formula & space group & theory & remark & result \\
\hline
C₁₅H₁₂Au₂Cl₆N₄ & P1̄, No. 2 & r²SCAN+rVV10 & - & average volume of gold atoms by Bader partitioning 20.0 Å^3; average volume of carbon atoms by Bader partitioning 10.4 Å^3; average volume of nitrogen atoms by Bader partitioning 10.3 Å^3; average volume of hydrogen atoms by Bader partitioning 5.8 Å^3; average volume of chlorine atoms by Bader partitioning 30.2 Å^3 \\
HgRhPuO₆ & P3̄1c, No. 163 & r2SCAN meta-GGA & - & maximum sphere-projected spin moment 1.41 μB \\
Y2NiPt4Ga3 & P-4m2 & r2SCAN meta-GGA & - & D(E_F) 0.47 per eV per atom \\
Cs₃KAu₆S₅ & P31m, No. 157 & r²SCAN+rVV10 & - & Cs 5p electron count per atom (filled states) 6.0; centroid of the occupied Cs 5p PDOS (E_VBM = 0) -8.20 eV; K 3p electron count per atom (filled states) 6.0; centroid of the occupied K 3p PDOS (E_VBM = 0) -13.42 eV; Au 5d electron count per atom (filled states) 9.6; centroid of the occupied Au 5d PDOS (E_VBM = 0) -3.16 eV \\
CsK2Cu2F7 & I4/mmm & HSE06 hybrid DFT & - & calculated band gap 2.8 eV \\
Rb₂SiTeSeS & C2/m, No. 12 & r²SCAN+rVV10 & - & heat of formation -1.1 eV atom⁻¹ \\
KAgO & I4/mmm & r²SCAN shifted to the HSE06 gap & - & direct absorption onset at α = 1 μm⁻¹ 3.06 eV; calculated E_onset − E_g 0.12 eV; direct absorption onset at α = 10 μm⁻¹ 3.99 eV; α_dir(589 nm) 0.00 per μm; ideal solar cell efficiency for a 0.5 μm thick absorber with direct absorption only 3.5 % \\
Ba₆AgGa₂ & Immm, No. 71 & r2SCAN meta-GGA & - & heat of formation -0.2 eV atom⁻¹ \\
TlLuBeF₆ & P2₁/m, No. 11 & r2SCAN meta-GGA & - & m_e* 0.96 m_0 \\
Ba₂SnTaO₆ & I4/m, No. 87 & r2SCAN meta-GGA & - & volume-normalised absorption cross-section of a small spherical particle in water over 400–700 nm 2.0 μm²/μm³; volume-normalised absorption cross-section of a small spherical particle in water over 700–1350 nm 17 μm²/μm³ \\
NbWO₄ & Cmmm, No. 65 & r²SCAN+U & - & VB1–VB2 splitting in the spin channel of the VBM 0.28 eV \\
YRh₂Ga₂ & I4/mmm, No. 139 & r2SCAN meta-GGA & - & Y 4d electron count per atom (filled states) 1.8; occupied Y 4d band center relative to the Fermi level -2.59 eV; Rh 4d electron count per atom (filled states) 8.4; occupied Rh 4d band center relative to the Fermi level -2.51 eV; Ga 4s electron count per atom (filled states) 1.1; occupied Ga 4s band center relative to the Fermi level -7.06 eV \\
CaLa₂ScSe₄ & P2/m, No. 10 & r²SCAN+rVV10 & metallic, and in good metals electrons carry most of the heat & ratio of bulk modulus to shear modulus 1.88; speed of longitudinal sound waves 4.70 km s⁻¹; shear-wave speed c_s 2.62 km s⁻¹; mean sound speed 2.92 km s⁻¹; θ_D 296 K; theoretical minimum κ_L 0.64 W/m-K \\
KHg2AlSe4 & I222 & r²SCAN+rVV10 & - & m_e* 0.24 m_0 \\
Sr₇Ag₂Al₆F₃₄ & C2/m, No. 12 & r2SCAN meta-GGA & - & Ag 4d electron count per atom (filled states) 9.9; centroid of the occupied Ag 4d PDOS (E_VBM = 0) -0.99 eV; Al 3p electron count per atom (filled states) 0.5; centroid of the occupied Al 3p PDOS (E_VBM = 0) -6.01 eV; F 2p electron count per atom (filled states) 5.7; centroid of the occupied F 2p PDOS (E_VBM = 0) -4.58 eV \\
Tl₃BBr₆ & Cmc2₁, No. 36 & r²SCAN+rVV10 & - & volume per atom 34 Å³/atom \\
Sr₂(OH)₂IBr & Cm, No. 8 & r2SCAN meta-GGA & - & O 2p electron count per atom (filled states) 5.2; centroid of the occupied O 2p PDOS (E_VBM = 0) -2.16 eV; H 1s electron count per atom (filled states) 0.3; centroid of the occupied H 1s PDOS (E_VBM = 0) -4.89 eV; I 5p electron count per atom (filled states) 5.7; centroid of the occupied I 5p PDOS (E_VBM = 0) -0.91 eV \\
Ba₄AuSi₂₂ & Ama2, No. 40 & r2SCAN meta-GGA & - & average volume of barium atoms by Bader partitioning 25.8 Å^3; average volume of gold atoms by Bader partitioning 26.1 Å^3; average volume of silicon atoms by Bader partitioning 19.7 Å^3 \\
Rb₂Ag₂PuSe₄ & C2/m, No. 12 & r²SCAN+rVV10 & - & average Rb Bader charge 0.79 e; average Ag Bader charge 0.22 e; average Pu Bader charge 1.80 e; average Se Bader charge -0.96 e \\
NaRhUSe3 & Cmcm & r2SCAN meta-GGA & - & heat of formation -1.2 eV atom⁻¹ \\
Ba₂PdSn₆ & P3̄m1, No. 164 & r2SCAN meta-GGA & - & volume per atom 29 Å³/atom \\
Mg₂Ga₂S₅ & P3̄m1, No. 164 & r²SCAN+rVV10 & - & bulk modulus B 43.2 GPa \\
Hf3TiO8 & P-1 & r2SCAN meta-GGA & - & m_e* 15.00 m_0 \\
ordered Mg₀.₅Hg₀.₅Te & P3m1, No. 156 & r²SCAN+rVV10 & - & B_0 40 GPa \\
V2CrAl & P4/mmm & r2SCAN meta-GGA & - & heat of formation -0.1 eV atom⁻¹ \\
YCo₄Ge₂ & P4₂/mnm, No. 136 & r2SCAN meta-GGA & - & volume per atom 14 Å³/atom \\
RbMgMnCl₆ & C2, No. 5 & r²SCAN+U+rVV10 & - & d_NN(Mn–Cl) 2.31 Å; d_NN(Mg–Cl) 2.41 Å; d_NN(Rb–Cl) 3.22 Å \\
Cs₂NaYSb₂ & Ibam, No. 72 & r²SCAN+rVV10 & - & splitting of the top two valence bands 0.46 eV \\
Al2O3 & C2/c & r2SCAN meta-GGA & - & splitting of the top two valence bands 0.00 eV \\
La2AlSn2 & C2/m & r2SCAN meta-GGA & - & volume-normalised absorption cross-section of a small spherical particle in water over 400–700 nm 14 μm²/μm³; volume-normalised absorption cross-section of a small spherical particle in water over 700–1350 nm 5.2 μm²/μm³ \\
ordered Rb₀.₅Na₀.₅AlBr₄ & R3̄, No. 148 & r²SCAN+rVV10 & - & d_NN(Al–Br) 2.30 Å; d_NN(Na–Br) 2.96 Å; d_NN(Rb–Br) 3.75 Å \\
alpha-Na₂CuP₂O₇ & - & r²SCAN+U & - & net spin moment 0.1 Bohr magnetons per atom \\